compound	symmetry	system	functional	remark	result
ZnInGaO4	#160	cobalt dopant on an indium site, ordered cell, neutral defect density 1e20 cm⁻³	r²SCAN + T-matrix and Boltzmann transport	this method missed its lab check; the real, disordered material conducts heat much less well	avg. phonon-defect scattering rate (ΔIFC only, f = 0.5 THz) 0.0053 ns⁻¹; avg. phonon-defect scattering rate (ΔIFC only, f = 1 THz) 0.086 ns⁻¹; avg. phonon-defect scattering rate (ΔIFC only, f = 1.5 THz) 0.46 ns⁻¹
AlN	-	nickel dopant on an aluminum site, net charge -2, 1 unpaired e⁻, 1E20 defects/cc, free-carrier scattering omitted	r²SCAN + T-matrix and Boltzmann transport	this method missed its lab check on dopants that give free carriers; the defect's scattering is probably a little low; leaves out scattering by the defect's spin or reorientation	avg. phonon-defect scattering rate (ΔIFC only, f = 2 THz) 0.49 ns⁻¹; avg. phonon-defect scattering rate (ΔIFC only, f = 3 THz) 3.2 ns⁻¹; avg. phonon-defect scattering rate (ΔIFC only, f = 4 THz) 48 ns⁻¹; avg. phonon-defect scattering rate (ΔIFC only, f = 6 THz) 94 ns⁻¹; avg. phonon-defect scattering rate (ΔIFC only, f = 8 THz) 130 ns⁻¹; avg. phonon-defect scattering rate (ΔIFC only, f = 12 THz) 130 ns⁻¹
alpha-Al2O3	-	sulfur dopant on an oxygen site, charge state +4, off-site S (interstitial–vacancy-like), free-carrier scattering neglected, defect concentration 1×10²⁰ cm⁻³	PBEsol (partly with r²SCAN force constants) + T-matrix and Boltzmann transport	the same calculation in r2SCAN missed its lab check on dopants that give free carriers; the defect's scattering is probably a little low	avg. phonon-defect scattering rate (ΔIFC only, f = 2 THz) 4.8 ns⁻¹; avg. phonon-defect scattering rate (ΔIFC only, f = 3 THz) 29 ns⁻¹; avg. phonon-defect scattering rate (ΔIFC only, f = 4 THz) 210 ns⁻¹; avg. phonon-defect scattering rate (ΔIFC only, f = 6 THz) 300 ns⁻¹; avg. phonon-defect scattering rate (ΔIFC only, f = 8 THz) 300 ns⁻¹; avg. phonon-defect scattering rate (ΔIFC only, f = 12 THz) 290 ns⁻¹
wurtzite ZnO	P63mc	V on Zn's site, charge +1, 2 unpaired electrons, no free-carrier scattering, 1e20 defects/cm³	HSE06 (partly with r²SCAN force constants) + T-matrix and Boltzmann transport	the same calculation in r2SCAN missed its lab check on dopants that give free carriers; the defect's scattering is probably a little low; leaves out scattering by the defect's spin or reorientation; the longest shear waves are probably too slow	avg. phonon-defect scattering rate (ΔIFC only, f = 0.5 THz) 0.0090 ns⁻¹; avg. phonon-defect scattering rate (ΔIFC only, f = 1 THz) 0.096 ns⁻¹